SbBr3 [Pnma, no. 62]
functional: DD-r2SCANH with spin-orbit coupling
calculated band gap: 4.50 eV

SrGa2S4 [Fddd, no. 70]
functional: r2SCAN
volume: 23.7 Å³ per atom

Nb4CoSi [P4/mcc], (110) surface
functional: r2SCAN
remark: on the second side of (110), next to Nb, at a higher saddle than the lowest, with the bond at 1.22 Å
transition-state energy for splitting N2 in r2SCAN: -1.615 eV

CrNiP [Pnma, no. 62]
functional: r2SCAN
bulk modulus: 172 GPa

Sc3HgS [Pnma, no. 62], (203) facet
functional: r2SCAN+rVV10
surface energy: 1.39 J/m²

Cu3Mn3O8 [C2/m, no. 12], neutral O-site vacancy, O-rich
functional: r2SCAN
defect formation energy: 3.02 eV

Ti4TaN4 [I4/m]
functional: LDA
volume: 10.2 Å³ per atom

NaInS2 [R-3m], (21-34) surface
functional: r2SCAN+rVV10
surface energy: 0.63 J/m²

Nb3Au2 [I4/mmm, no. 139], (001) facet
functional: r2SCAN
adsorption energy of H by r2SCAN: -0.13 eV
adsorption energy of Cl by r2SCAN: -1.26 eV
adsorption energy of H less that of Cl by r2SCAN: 1.14 eV

Hf20Ag3Sn12Bi [P-31m, no. 162]
functional: r2SCAN
volume: 21.2 Å³ per atom

hexagonal ZrO
functional: r2SCAN
elongation of the equilibrium shape: 1
flatness of the equilibrium shape: 1.13
share of the equilibrium shape on its main form of face: 57.7 %
mean surface energy of the equilibrium shape: 1.72 J/m²
formation energy of a 5 nm particle: -2.727 eV per atom
sphericity of the equilibrium shape: 0.93

GaAl7O12 [R-3]
functional: HSE06
net moment: 0.00 μB per atom

MgV2O5 [Cmcm, no. 63], (023) facet
functional: r2SCAN+U
adsorption energy of H2O on a metal or metalloid ion: -1.83 eV
adsorption energy of NH3 on a metal or metalloid ion: -1.94 eV
adsorption energy of H2O on a metal or metalloid ion less that of NH3: 0.11 eV

PtSe4 [P21/c], (100) surface
functional: r2SCAN+rVV10
work function: 5.08 eV

La2CuIn3 [P3m1]
functional: r2SCAN
bulk modulus: 59 GPa

V6Cr3Mn [P21/m, no. 11]
functional: r2SCAN
energy of formation: -0.02 eV per atom

hexagonal LiZnSb [P63mc, no. 186]
functional: HSE06
calculated band gap: 1.01 eV

Bi3AsSe3 [P21/m, no. 11]
functional: r2SCAN
calculated band gap: 0.74 eV

Mg2CdS3 [Cmc21, no. 36]
functional: r2SCAN
binding energy of a hydrogen-like donor: 84.4 meV
orbital radius of a hydrogen-like donor: 12.1 Å
static permittivity that screens a point charge: 7.1

TiW [Fd-3m]
functional: r2SCAN
volume: 16.1 Å³ per atom

Y5Si4 [Pnma, no. 62], (101) facet
functional: r2SCAN
work function: 3.31 eV

Y27SbN26 [Fm-3m, no. 225]
functional: HSE06
energy of formation: -1.69 eV per atom

defect chalcopyrite CdAl2Te4 [I-4]
functional: DD-r2SCANH with spin-orbit coupling
excess of the least direct gap over the band gap by DD-r2SCANH: 0.00 eV

tetragonal GeS2 [I-42d, no. 122], neutral Ge-site vacancy, Ge-rich
functional: r2SCAN+rVV10
defect formation energy: 3.36 eV

half-Heusler YPdSb [F-43m]
functional: r2SCAN+rVV10
density: 7.49 g/cm³
energy above competing phases: -129 meV/atom
cohesive energy: 5.09 eV/atom

Ta2MoO6 [P-31m, no. 162]
functional: r2SCAN+U
bulk modulus: 192 GPa

Rh2SnSb [Pmc21]
functional: r2SCAN
net moment: 0.00 μB per atom

SiTe [R3m, no. 160]
functional: r2SCAN+rVV10
volume: 24.7 Å³ per atom

Cr4Re [I4/m, no. 87], (101) facet
functional: r2SCAN
work function: 4.11 eV

Hg5Te4S [Imm2, no. 44], (110) facet
functional: r2SCAN+rVV10
surface energy: 0.30 J/m²

Sr3Zr2O7 [I4/mmm, no. 139]
functional: HSE06
calculated least direct gap: 5.06 eV
density: 5.19 g/cm³
energy above competing phases: 33 meV/atom

Ba2MgSi2O7 [C2/c, no. 15]
functional: r2SCAN+U, at the ground state's structure
estimated depth of Ce³⁺'s 5d level below the conduction band: 1.13 eV